First-principles data

r2SCAN with HSE06 band edges predicts that interstitial H in Mg3Al2Si3O12 (space group Ia-3d) has a transition level above valence band (+1/-1) of 4.85 eV and a transition level below conduction band (+1/-1) of 2.21 eV.

DD-RSH-CAM gives the H_i defect in CdGeN2 (cadmium germanium nitride) (space group No. 33) a transition level above valence band (+1/0) of 2.51 eV and a transition level below conduction band (+1/0) of 0.02 eV.

r2SCAN with HSE06 band edges gives the Ti_Al defect in ordered Ga0.5Al0.5F3 (space group No. 148) a unpaired electrons (charge +1) of 0.00, a unpaired electrons (charge 0) of 1 and a unpaired electrons (charge -1) of 2.

r2SCAN+rVV10 predicts that the (101) surface plane of TaTe2 (tantalum ditelluride) (space group No. 12) (outermost layer Te, subsurface Te, Ta, Te and Ta) has an outer atoms move out from slab middle (Te) of -0.82 Å.

DD-RSH-CAM predicts that the Li_Be defect in Be2GeSiP4 (space group No. 82) (2c site (0, 0.5, 0.25)) has a transition level above valence band (0/-1) of 0.06 eV and a transition level below conduction band (0/-1) of 1.61 eV.

DFT-r2SCAN predicts that a dilute Al impurity in beta-brass (ZnCu) (remark: it replaces Zn) has a heat of solution at saturation of 0.14 eV and a change of volume of 0.8 Å³ per solute atom.

r2SCAN with HSE06 band edges predicts that the Zr_Sc defect in hexagonal delafossite copper scandium oxide has a zero phonon line (hole capture at charge -1) of 2.36 eV, a relaxation energy (hole capture at charge -1) of 0.74 eV, a mean phonon energy (hole capture at charge -1) of 52 meV, a lower bound on the Huang Rhys factor (hole capture at charge -1) of 14.0, a classical barrier to nonradiative capture (hole capture at charge -1) of 0.90 eV and an emission peak if radiative (hole capture at charge -1) of 1.63 eV.

DFT-HSE06 predicts that the (001) surface plane of Cu2Sr3O5 (space group No. 71) (outermost layer O, subsurface Sr, from the bulk band edges) has an electron affinity of 1.13 eV.